[r2SCAN+rVV10] a-HfO2 with an OH site density of 6.7 sites/nm², reaction HCOOH → O2CH* + H* (by O-H scission), 1.19 nm² supercell (remark: this method missed its lab check on barriers; one patch of a glass that a learned potential made; the saddle may be that of another motion): surface reaction barrier starting from the adsorbed state = 0.40 eV, transition-state energy referenced to the reactants at infinite separation = -0.84 eV
[CCSD(T)//ωB97X-D3(BJ)] the gas-phase dissociative ionization e⁻ + WOBr → WO + Br⁺ + 2 e⁻ (remark: not checked against measurements; some of this molecule's thresholds have a large triples correction; a ground state's spin is unsure): thermochemical threshold at 0 K = 15.40 eV
[r2SCAN ΔSCF on HSE06 geometries] interface model of monoclinic HfO2(001) on a-SiO2, O atom (bonded to 1 Si at 1.64 Å and 2 Hf at 2.15 to 2.23 Å; 2.2 Å from the defect's centre; 0.1 Å into the amorphous SiO2 from the interface) at an O vacancy with added 2 H (charge 0; 0.3 Å into the amorphous SiO2 from the interface) in a stack (remark: atoms' shifts narrowly missed their lab check; one small model of the interface; atoms move off their sites; includes this model's interface dipole): ΔEB(O 1s) relative to the average inside defect-free monoclinic HfO2 = 0.86 eV
[r²SCAN] low-density amorphous InGaZnO4 (5.53 g/cm³), O atom (bonded to 2 Ga and 1 Zn; 2.84 Å from the defect) at interstitial H (charge -1; as H on metal; nearest metals Ga at 1.7 Å, Ga at 2.0 Å, Zn at 2.9 Å, Ga at 2.9 Å and Ga at 3.4 Å) (remark: not checked against measurements; a learned potential made the glass; usually not the lowest form at this charge; includes a lasting rearrangement of the glass; without the cell's charged background, about 0.2 eV higher per unit of positive charge; with the core hole its sign may differ): initial-state O 1s binding energy relative to the average for oxygen in the defect-free film = 0.07 eV, initial-state ΔBE(O 1s) vs. the same atom without the defect = -0.11 eV
[r²SCAN] α-Ga2O3, As in an interstitial position (As_{i}) (remark: the guest may have taken a host atom's site): d_min(As–O), q = +5 = 1.78 Å
[PBEsol + Landauer transport] C54 TiSi2(001) / 7.7 N atoms per nm² / bcc Mo(110) junction, bottom first and top last, 4:11 matched surface cells, strain ε_max = 2%, close-packed directions offset by 13° from each crystal to the one above, unit cell with a shortest and c longest (remark: the same calculation in r2SCAN missed its lab check on sharp joins of pure metals; an idealized interface; a lower structure may exist): resistance-area product = 1.93 fΩ m², average reflection probability for electrons incident from the lower TiSi2 = 42.7 %, mean electron reflectance for downward incidence from the upper Mo = 74.4 %, G/A (Landauer) = 0.3041 ×10¹⁵ S/m²
[LAK on r2SCAN geometries] amorphous mixed oxide of indium, gallium and zinc in the atomic proportions 5:1:6, Zn atom (bonded to 4 O; to 5 O without the defect; 2.39 Å from the defect) at an O vacancy (charge +2; the missing O was bonded to 2 In and 2 Zn; nearest metals Zn at 2.0 Å, Zn at 2.4 Å, In at 2.4 Å, In at 2.7 Å and Zn at 3.0 Å) (remark: such values missed their lab check; a learned potential made the glass): ⁶⁷Zn quadrupole coupling C_Q (eQV_zz/h) = 47.7 MHz
[r2SCAN+rVV10] scandium adatom on a free-standing trigonal-prismatic (2H) WSe2 monolayer (remark: such values missed their lab check): trap level Et − Ev (2+/+) = -0.10 eV, trap depth Ec − Et (2+/+) = 1.80 eV, defect level ε(+2/+1) with respect to the vacuum level = -5.44 eV
[ωB97M-V//ωB97X-D3(BJ)] gaseous TiCp(OH), name: (cyclopentadienyl)(hydroxo)titanium: Ti 3d weight in the hole orbital created by vertical ionization = 64 %, Ti 4s weight in the hole orbital created by vertical ionization = 30 %, rms radius of the orbital vacated by ionization without geometry relaxation = 1.5 Å
[GGA-PBEsol] B-doped wurtzite Al0.75Sc0.25N with B on 8.33% of cation sites, (0001) thin film under 0% biaxial strain, one quasirandom Al32Sc12B4N48 supercell (remark: not checked against measurements): longitudinal bulk acoustic wave velocity along the c axis, open circuit = 9.01 km s⁻¹
[r²SCAN] antipolar orthorhombic (Pbca) ZrO2 with Sr on 3.12% of the cation sites and compensating vacancies on 1.56% of the O sites, clamped to the polar phase's (111) plane at 0% biaxial strain, in its own lowest orientation, one quasi-random Zr31SrO63 cell (remark: not checked against measurements): energy relative to the polar orthorhombic Pca2_1 film = -9.2 meV per formula unit
[HSE06 on r2SCAN geometries] amorphous In-Ga-Zn oxide (In:Ga:Zn = 3:2:1), In atom (neighbours O at 2.05, 2.13, 2.13, 2.19 and 2.22 Å; nearest metal In at 3.06 Å; 4.76 Å from the defect) at an O vacancy (charge +1; the missing O was bonded to 1 In and 2 Ga; nearest metals In at 2.1 Å, Ga at 2.2 Å, Ga at 2.4 Å, Ga at 3.2 Å and In at 3.8 Å) (remark: not checked against measurements; a learned potential made the glass; this method's Ga and In couplings were 30 to 70% too small in two measured radicals; the isotropic part lacks core polarization; this form is never the stable one in HSE06): A_iso(¹¹⁵In) = 41.7 MHz, ¹¹⁵In HFCC (smallest-magnitude principal component) = 40.4 MHz, ¹¹⁵In hyperfine coupling tensor principal component (intermediate in magnitude) = 40.6 MHz, principal value of A(¹¹⁵In) with the largest magnitude = 44.2 MHz
[PBE0-D3(BJ)/SMD//B3LYP-D4] HF2⁻-induced Si–O bond scission in Si(CH3)2(OH)–OSi(OH)3 (low-k OSG cluster model) in aqueous solution, direct reaction in 1 M etchant without forming an adduct, 3 extra explicit solvent waters (remark: this method missed its lab check; the change with temperature is unreliable; a lower path may exist): log10 of the per-bond transition state theory rate in s⁻¹ at 80 °C in 1 M etchant = -1.3
[harmonic transition-state theory on optB88-vdW//rev-vdW-DF2] the reaction SiH3N(C(CH3)(NCH(CH3)2))(CH(CH3)2)* → SiH2N(C(CH3)(NCH(CH3)2))(CH(CH3)2)* + H* on Si-terminated CoSi2(111) (remark: the same calculation in rev-vdW-DF2 missed its lab check on barriers): log₁₀ of the forward rate constant kf (s⁻¹) at 200 °C = 6.3, log₁₀ of the forward rate constant kf (s⁻¹) at 300 °C = 7.3, log₁₀ of the forward rate constant kf (s⁻¹) at 400 °C = 8.0, 300 °C reverse rate constant per site at unit coverages, log10(k/s⁻¹) = -3.2, log10 of the reactive sticking coefficient at 300 °C = -2.8
[PBE0-D3(BJ)//ωB97X-D3(BJ)] gas-phase reaction e + TeO2(OH)2 → TeO(OH)2 + O⁺ + 2e (remark: not checked against measurements): thermochemical threshold at 0 K = 15.86 eV
[r²SCAN] amorphous mixed oxide of indium, gallium and zinc in the atomic proportions 2:1:1, O atom (bonded to 3 In and 1 Ga; 2.75 Å from the defect) at an O vacancy (charge 0; the missing O was bonded to 2 In, 1 Ga and 1 Zn; nearest metals Ga at 1.7 Å, In at 2.0 Å, In at 2.2 Å, Zn at 2.2 Å and Zn at 3.1 Å) (remark: not checked against measurements; a learned potential made the glass; it may ionize in a larger cell; with the core hole its sign may differ): initial-state O 1s binding energy relative to the average for oxygen in the defect-free film = 0.57 eV, initial-state ΔBE(O 1s) vs. the same atom without the defect = 0.17 eV